Calculated properties

When MoO2Cl2 adsorbed on a full inhibitor layer of hexanethiol (bound by HexSH → C6H13S* + ½ H2; 5.9 per nm²) on bare Mo(110) slab (1.54 nm² cell) is calculated with r²SCAN+rVV10 (remark: it binds more strongly between the inhibitors), the closest Mo···H contact, Mo of the molecule to H of an inhibitor is 3.08 Å, the precursor Mo height above the top non-hydrogen atom of the undisturbed layer is 3.0 Å and the Bader charge of the adsorbate is -0.36 e.
When MoCl5 adsorbed on a full inhibitor layer of isopropanol (bound by iPrOH + OH* → C3H7O* + H2O; 3.6 per nm²) on OH-terminated amorphous Al<sub>2</sub>O<sub>3</sub> (7.2 OH nm⁻²) (1.11 nm² cell) is calculated with r²SCAN+rVV10 (remark: one patch of a glass that a learned potential made; the slab has a lower form), the closest Mo···H contact, Mo of the molecule to H of an inhibitor is 3.31 Å, the precursor Mo height above the top non-hydrogen atom of the undisturbed layer is 2.7 Å and the Bader charge of the adsorbate is -0.04 e.
When MoO2Cl2 adsorbed on a full inhibitor layer of octylphosphonic acid (bound by OctPO3H2 + OH* → PC8H18O3* + H2O; 4.1 per nm²) on OH-terminated amorphous SiO<sub>2</sub> (4.1 OH nm⁻²) (1.45 nm² cell) is calculated with r²SCAN+rVV10 (remark: one patch of a glass that a learned potential made; the slab has a lower form), the closest Mo···H contact, Mo of the molecule to H of an inhibitor is 3.14 Å, the precursor Mo height above the top non-hydrogen atom of the undisturbed layer is 0.0 Å and the Bader charge of the adsorbate is -0.01 e.
When MoO2Cl2 adsorbed on a full inhibitor layer of butanethiol (bound by BuSH → C4H9S* + ½ H2; 5.7 per nm²) on bare Ir(111) slab (1.59 nm² cell) is calculated with r²SCAN+rVV10, the closest Mo···H contact, Mo of the molecule to H of an inhibitor is 2.98 Å, the precursor Mo height above the top non-hydrogen atom of the undisturbed layer is 1.6 Å and the Bader charge of the adsorbate is -0.36 e.
When MoO2Cl2 adsorbed on a full inhibitor layer of acetic acid (bound by AcOH → C2H3O2* + ½ H2; 5.2 per nm²) on bare TaN(100) (cubic, distorted) (1.54 nm² cell) is calculated with r²SCAN+rVV10 (remark: the adsorbed precursor is ionized, so this holds only at about one per cell; the ideal slab's distortion is peculiar to this cell), the closest Mo···H contact, Mo of the molecule to H of an inhibitor is 2.83 Å, the precursor Mo height above the top non-hydrogen atom of the undisturbed layer is 2.0 Å and the Bader charge of the adsorbate is -0.66 e.